At the rev-vdW-DF2 level, a 3-atom Ag cluster on α-cristobalite SiO2(101) with 4.9 single silanols per nm² (lowest form found, unreacted with the surface) (remark: the same calculation in r2SCAN+rVV10 missed its lab check) shows a binding energy per atom relative to isolated adatoms (positive = bound) of 0.96 eV, a detachment energy of one atom to an isolated adatom of 0.85 eV, a ΔE per atom relative to bulk metal of 1.58 eV and an energy released per atom on forming the adsorbed cluster from free gas-phase atoms (positive if exothermic) of 1.18 eV.
At the DD-PBE0 level, the F_O defect in melt-quenched amorphous InGaZnO4 (quench rate: 3 K/ps) (at an O site originally bonded to Ga at 1.85 Å, Zn at 1.97 Å, Zn at 2.14 Å, In at 2.21 Å) (remark: a learned potential made the glass; not checked against measurements; one site in one model; includes a lasting rearrangement of the glass) shows a transition level (−/+) below Ec of -0.46 eV.